Calculated properties

Compound	System	Theory	Remark	0/-2 CTL referenced to the VBM of amorphous HfO₂ [eV]
oxygen vacancy (V_O) with adjacent aluminum-for-hafnium substitution (2 Al for 2 Hf) near the interface of amorphous SiO₂ with amorphous HfO₂	z = 1.2 Å into amorphous HfO₂, with z = 0 at interface 1	TASK	one site in one model; the glass itself may hold the carrier; a nearby site is lower; a lower state of another sort isn't counted; includes a wider rearrangement of the stack; the same calculation in HSE06 missed its lab check	5.20